Calculated properties

We ran PBEsol+DMFT on Y2IrRh (space group P4/mmm) and found that its largest long-lived d-shell local moment in the paramagnetic state is 0.090 μ_B and its max. instantaneous d moment is 1.181 μ_B.
When Hf2Ni12Si7 (space group P-3) is calculated with MS-B86bl, the DOS near E_F (about ±0.4 eV) is 0.484 states/eV per atom.
When the (110) facet of Rh2AgSi (space group P4/mmm) (d_slab = 4.0 Å) is calculated with r2SCAN, the nearest-neighbor distance averaged over all atoms is 2.506 angstrom, the film thickness measured between the outermost atomic centers is 2.006 angstrom and the separation of the closest pair of atoms is 2.397 angstrom.
When BiInNi2O6 (space group R3) is calculated with r2SCAN, the lattice parameter a is 5.314 angstrom and the length of lattice vector c is 13.25 angstrom.
When Nb8Cu3NiAl12 (space group R-3m) is calculated with HSE06 (remark: doubtful: it includes the strain energy of another functional's geometry), the formation energy is -0.52 eV atom⁻¹.
When BaCuCrS3 (space group P21/m) is calculated with HSE06, the net spin moment is 0.50 μB per atom.
We ran HSE06 on a neutral Ca-on-La antisite (site 1 of 2) in CaLa2Se4 (space group P2/m) (28-atom cell) (remark: doubtful: the moment doesn't fit the electron count, so bands are partly filled on this k-mesh) and found that its calculated widest gap in the density of states around E_F is 1.852 eV, its calculated HOMO-LUMO gap is 0.000 eV, its total spin magnetic moment of the cell is 0.500 μ_B and its largest local spin magnetic moment μ_spin is 0.139 μ_B.
When neutral Va_Cu (next to 1 Au, 1 In and 6 Sn) in Au2Cu3InSn6 (space group R-3) (periodic cell with 24 atoms) is calculated with PBEsol, the DOS near E_F (about ±0.4 eV) is 0.394 states/eV per atom.
We ran PBEsol on a (0001) surface slab of Mg4IrCu2 (~14 Å thick, indexed on the ordered crystal's axes, outermost Mg replaced by Cd) and found that its DOS near E_F (about ±0.2 eV) is 0.543 states/eV per atom.
We ran LDA on Rb2ScSbTe4 (space group P2/m) and found that its calculated E_g is 1.12 eV.
We ran HSEsol on Sc4GaTe2Se (space group P2/m) and found that its DOS near E_F (about ±0.4 eV) is 0.304 states/eV per atom.
When the (001) facet of Mn2Pt6Ni (space group Fmmm) (d_slab = 17.4 Å) is calculated with PBEsol (remark: not the ground state), the work function φ is 5.25 eV.